First-principles data

[PBEsol] L12 MnPt3 [Pm-3m]: density of states within about 0.4 eV of the Fermi level = 0.861 states/eV per atom, spin polarisation near the Fermi level = 38.51 %, largest spin moment on one atom = 3.778 μB [expt.: ordered moment 3.64 μB (Cu3Au type, for Mn, ordered state)]
[BEEF-vdW] LaCuIn3 [Fmm2]: density of states within about 0.4 eV of the Fermi level = 0.422 states/eV per atom
[PBEsol] L10 VIr [P4/mmm], Zn(V) center, on 1 of 16 sublattice sites: density of states within about 0.4 eV of the Fermi level = 1.034 states/eV per atom
[HSE12s] Hf5Ti2C7 [C2/m]: density of states within about 0.4 eV of the Fermi level = 0.101 states/eV per atom
[HSE06] Sr2Ni4AlGe3 [P-4m2]: density of states within about 0.4 eV of the Fermi level = 0.508 states/eV per atom
[HSE06] LaNiN [P4_2/mmc]: density of states within about 0.4 eV of the Fermi level = 0.181 states/eV per atom
[LDA] Ca4AgAu2Bi [R-3m]: density of states within about 0.4 eV of the Fermi level = 0.462 states/eV per atom
[HSEsol] TiNb2Ga2 [P4/mbm], Zr substituting for Ti, 1 in 6: density of states within about 0.4 eV of the Fermi level = 0.539 states/eV per atom
[r2SCAN] Nb3W3Mo [Cm], V(W)^× center (site 1 of 3), supercell size: 28 atoms: density of states within about 0.4 eV of the Fermi level = 0.678 states/eV per atom
[r2SCAN+D3(BJ)-ATM] Ca2Cu3Zn [Fmmm], Zr(Ca) center (next to 10 Cu and 2 Zn), on 1 of 12 sublattice sites: density of states within about 0.4 eV of the Fermi level = 0.515 states/eV per atom
[r2SCAN+D3(BJ)-ATM] Zr4InSiC2 [P-6m2]: density of states within about 0.4 eV of the Fermi level = 0.341 states/eV per atom
[PBEsol] Hf3AlCN [P-3m1]: density of states within about 0.4 eV of the Fermi level = 0.347 states/eV per atom
[HSEsol] Ba2ScPd4Sn3 [P-4m2]: density of states within about 0.4 eV of the Fermi level = 0.498 states/eV per atom
[r2SCAN] RuCu3Al4 [P4/mmm], Ga substituting for Al, 1 in 16: density of states within about 0.4 eV of the Fermi level = 0.328 states/eV per atom
[r2SCAN] Sc10Ge4N3 [I4/mmm], V(N)^× center (site 1 of 2), supercell size: 34 atoms: density of states within about 0.4 eV of the Fermi level = 0.684 states/eV per atom
[LDA] alpha-Pt2Si (remark: doubtful): density of states within about 0.4 eV of the Fermi level = 0.274 states/eV per atom